[unimolecular rate theory on CCSD(T)//PBE0-D3(BJ)] gaseous Zn(C2H5)2, 10 Pa in 100 Pa N₂ (remark: the same calculation in ωB97M-V missed its lab check on main-group rates; faster routes may be missing): log10 of the total rate of unimolecular breakdown in one step, in s⁻¹, at 100 °C = -14.1, log10 of the total rate of unimolecular breakdown in one step, in s⁻¹, at 200 °C = -8.4, log10 of the total rate of unimolecular breakdown in one step, in s⁻¹, at 300 °C = -4.7, log10 of the total rate of unimolecular breakdown in one step, in s⁻¹, at 400 °C = -2.1, temperature at which the total single-step unimolecular decomposition rate constant reaches 0.01 s⁻¹ = 400 °C